| Crystal | Space group | System | Functional | Result |
|---|---|---|---|---|
| Hg₃ZnSe₂Te₂ | P3m1, no. 156 | - | WC | G_VRH 14.66 GPa; Hill-averaged Young's modulus 39.91 GPa; elastic constant C11 66.72 GPa; elastic constant C12 39.74 GPa; elastic constant C13 33.38 GPa; elastic constant C33 86.20 GPa |
| Co₄CuAg | P4/mmm, no. 123 | 1 + 1 superlattice | EAM (force field) | G_VRH 51.85 GPa; Hill-averaged Young's modulus 138.6 GPa; ν_VRH 0.337; longitudinal wave speed cL in a polycrystal 4.812 km/s; transverse acoustic velocity vT in polycrystalline form 2.387 km/s; Debye temperature ΘD from the average sound velocity 344.8 K |